| crystal | space group | theory | result | measured |
|---|---|---|---|---|
| tetragonal GeRh₂V | I4/mmm | DFT-PBE | largest atomic moment 0.95 μB; magnetisation 0.23 T; size of the spin polarisation at Fermi level 76 %; lead of parallel spins over the best other order 11.4 meV per magnetic atom | - |
| trigonal F₄GaLi | P3 | DFT (r2SCAN) | volume 10.3 Å³ per atom | - |
| olivine dicobalt silicate | - | r²SCAN+U | largest atomic moment 2.62 μB; magnetisation 0.00 T; lead of parallel spins over the best other order -11 meV per magnetic atom | ordered moment = 3.3 μB (olivine, for Co, neutron diffraction) |
| orthorhombic B₆FeGd₂ | Pmma | DFT-PBE | magnetic moment 1.56 μB per atom | - |